We ran RPBE on r²SCAN geometries on an added Al atom in a-Ru₅₀Ti₅₀ (relaxed from the largest voids, mean over sites) (remark: not checked against measurements; a learned potential made the glass; the glass settled further at some sites) and found that its insertion energy relative to bulk Al is -1.06 eV. We ran PBEsol on rescaled r²SCAN geometries on H at a vacancy trap on the N sublattice of TiN [Fm3̄m, cubic] (H next to 6 Ti, including the vacancy's formation, H taken from H2 gas, removed N referred to the pure element) (remark: not checked against measurements) and found that its E_sol (no ZPE) is 2.27 eV and its dissolution energy with r2SCAN zero-point correction is 2.30 eV. We ran r²SCAN on r²SCAN+rVV10 geometries on one NH3 molecule in fluorosilicate glass (SiOF) with 7% F (modelled as Si36F8O68) (at one cell's lowest site, centred 2.32 Å from the nearest atom of the undisturbed glass, closest contact H to F 2.00 Å) (remark: not checked against measurements; the glass is a bond-switching model) and found that its E(host + dissolved gas) − E(host) − E(free gas) is -0.39 eV. We ran r2SCAN on amorphous SiBCN with 8% H and one added Ga atom (charge 0, mean over cells' lowest sites) (remark: not checked against measurements; the glass is a bond-switching model; the guest binds to a flaw of the glass in some cells; the glass settled further in some cells) and found that its insertion energy relative to bulk Ga is 0.28 eV and its formation energy with μ_Ga set to the energy of an isolated Ga atom is -2.56 eV. When aluminum at the nitrogen position in Ti₂N [P4₂/mnm, tetragonal] is calculated with RPBE on r²SCAN geometries (remark: not checked against measurements), the dissolution energy of Al with bulk Al and N₂ as reference states is 6.79 eV. We ran RPBE on r²SCAN geometries on copper at the zirconium position in ZrN [Fm3̄m, cubic] (rich limits set by the pure elements or spontaneous vacancies, ignoring other compounds) (remark: not checked against measurements) and found that its Cu impurity formation energy in the Zr-rich limit, referenced to bulk Cu is 3.41 eV and its Cu impurity formation energy in the N-rich limit, referenced to bulk Cu is 1.44 eV. We ran r²SCAN+rVV10 on one HF molecule in SiOCN (amorphous, 11 at% H, model formula Si₄₀O₄₀N₁₈C₁₀H₁₄) (at one cell's lowest site, centred 1.73 Å from the nearest atom of the undisturbed glass, closest contact H to N 1.68 Å) (remark: not checked against measurements; the glass is a bond-switching model; for the intact gas, which may also react with the glass) and found that its E(host + dissolved gas) − E(host) − E(free gas) is -0.65 eV and its change in zero-point energy on dissolution is 0.08 eV. When F trapped at a vacancy of Nb in NbAl3 [I4/mmm] (F next to 2 Al, including the vacancy's formation, F taken from HF with release of H2, removed Nb referred to the pure element) is calculated with r²SCAN+rVV10 on rescaled r²SCAN geometries (remark: not checked against measurements), the E_sol (no ZPE) is 2.50 eV and the dissolution energy with r2SCAN zero-point correction is 2.43 eV. We ran r²SCAN+rVV10 on r²SCAN geometries on a single extra Na atom in B- and P-containing silicate glass (BPSG) with 3 B and 2 P per 14 Si (charge +1, Fermi level at mid-gap, mean over cells' lowest sites) (remark: not checked against measurements; the glass is a bond-switching model) and found that its insertion energy relative to bulk Na is -2.52 eV and its formation energy with μ_Na set to the energy of an isolated Na atom is -3.65 eV. We ran rev-vdW-DF2 on r²SCAN+rVV10 geometries on one HCl molecule in Si₃₆N₂₂C₂₈H₅₄ model of a-SiCN:H at 39 at% H (at one cell's lowest site, centred 2.37 Å from the nearest atom of the undisturbed glass, closest contact H to N 2.00 Å) (remark: not checked against measurements; the glass is a bond-switching model; for the intact gas, which may also react with the glass) and found that its E(host + dissolved gas) − E(host) − E(free gas) is -0.34 eV. We ran PBEsol on r²SCAN geometries on an extra Al atom in densified amorphous SiO₂ (charge +2, Fermi level at mid-gap, mean over cells' lowest sites) (remark: not checked against measurements; the glass is a bond-switching model) and found that its insertion energy relative to bulk Al is 2.35 eV and its formation energy with μ_Al set to the energy of an isolated Al atom is -1.46 eV. When an added W atom in a-Ti₃₇Al₂₇C₃₆ (relaxed from the largest voids, mean over sites) is calculated with RPBE on r²SCAN geometries (remark: not checked against measurements; a learned potential made the glass), the insertion energy relative to bulk W is 0.82 eV. We ran r²SCAN+rVV10 on one Ne atom in hydrogenated amorphous carbon (a-C:H, 36 at.% H, C₉₆H₅₄ cell) (at one cell's lowest site, centred 2.71 Å from the nearest atom of the undisturbed glass, closest contact Ne to H 2.72 Å) (remark: not checked against measurements; the glass is a bond-switching model) and found that its E(host + dissolved gas) − E(host) − E(free gas) is -0.14 eV and its change in zero-point energy on dissolution is 0.01 eV. When an extra Pt atom in amorphous TiN (relaxed from the largest voids, mean over sites) is calculated with RPBE on r²SCAN geometries (remark: not checked against measurements; a learned potential made the glass; the glass settled further at some sites), the insertion energy relative to bulk Pt is 0.59 eV. We ran PBE0-D3(BJ) on r²SCAN+rVV10 geometries on one CH4 molecule in a-SiO₂ (normal density, bond-switching model) (at one cell's lowest site, centred 3.34 Å from the nearest atom of the undisturbed glass, closest contact H to O 2.93 Å) (remark: not checked against measurements; the glass is a bond-switching model) and found that its E(host + dissolved gas) − E(host) − E(free gas) is -0.34 eV. When one NH3 molecule in H₁₂Si₁₀₈ model of a-Si:H with 10% H (at one cell's lowest site, centred 2.58 Å from the nearest atom of the undisturbed glass, closest contact H to H 1.88 Å) is calculated with rev-vdW-DF2 on r²SCAN+rVV10 geometries (remark: not checked against measurements; a learned potential made the glass; bonds of the glass change), the E(host + dissolved gas) − E(host) − E(free gas) is -1.15 eV.